DFT results

According to DD-r²SCANH, CsRb2Au3Bi2 [No. 166] has a computed Eg^dir of 1.798 eV.